Simulation summary

| Crystal | Space group | Case | Theory | Result |
|---|---|---|---|---|
| SnNb2CCl2 | P-3m1 | wavelength: 633, thickness: 10 | GGA-PBEsol | plasma energy (minimum over polarisation directions) 0.54 eV; R at 633 nm 57 %; LSPR quality factor −ε′/ε″ (λ = 633 nm) 0.26; lightness in CIE L*a*b* colour space 82; a* value -4; color coordinate b* 3 |
| Nb2BTe2 | P-3m1 | wavelength: 633, thickness: 10 | r²SCAN | plasma energy (minimum over polarisation directions) 2.16 eV; R at 633 nm 48 %; LSPR quality factor −ε′/ε″ (λ = 633 nm) 0.00; lightness in CIE L*a*b* colour space 72; a* value 5; color coordinate b* -4 |
| ZrHfAsI2 | P3m1 | wavelength: 633, thickness: 10 | r²SCAN | plasma energy (minimum over polarisation directions) 0.57 eV; R at 633 nm 25 %; LSPR quality factor −ε′/ε″ (λ = 633 nm) 0.00; lightness in CIE L*a*b* colour space 59; a* value -5; color coordinate b* -1 |
| kotulskite (PdTe) | P63/mmc | wavelength: 633, thickness: 10 | r2SCAN+rVV10 | plasma energy (minimum over polarisation directions) 5.19 eV; ratio of the second-largest to the largest principal plasma energy 0.76 |
| PtMg2Ca | Pnma | wavelength: 350, thickness: 10 | GGA-PBEsol | plasma energy (minimum over polarisation directions) 3.42 eV; ratio of the second-largest to the largest principal plasma energy 0.99; R at 350 nm 45 %; LSPR quality factor −ε′/ε″ (λ = 350 nm) 0.48; lightness in CIE L*a*b* colour space 84; a* value -1 |
| In2Au2Li3Na | P-4m2 | - | r²SCAN | plasma energy (minimum over polarisation directions) 6.49 eV; total solar absorptance of a smooth, flat surface 21 %; LSPR quality factor −ε′/ε″ (λ = 633 nm) 3.60; R at 633 nm 87 %; T_vis (daylight, 10 nm thick film) 63 % |
| CsBr3F | P4/mmm | - | r²SCAN | plasma energy (minimum over polarisation directions) 1.18 eV; total solar absorptance of a smooth, flat surface 71 %; LSPR quality factor −ε′/ε″ (λ = 1550 nm) 2.37; R at 1550 nm 37 %; reflectivity difference ΔR between polarisations at λ = 1550 nm 79 points |
| HgSr2Na2 | P4/nmm | - | r²SCAN | plasma energy (minimum over polarisation directions) 3.54 eV; total solar absorptance of a smooth, flat surface 24 %; LSPR quality factor −ε′/ε″ (λ = 633 nm) 1.96; R at 633 nm 77 %; T_vis (daylight, 10 nm thick film) 65 %; reflectivity difference ΔR between polarisations at λ = 633 nm 2 points |